[r2SCAN meta-GGA] V5Co (P2/m): lattice constant a = 2.945 Å, lattice constant b = 4.144 Å, lattice constant c = 6.345 Å, density = 6.914 g/cm³, mean distance to the nearest neighbour = 2.507 Å, mean distance from Co to its 8 nearest neighbours = 2.519 Å
[PET-OMAD-S (machine-learned potential)] ZrSnNa2Te4 (P2/m, No. 10): energy of formation = -0.8 eV per atom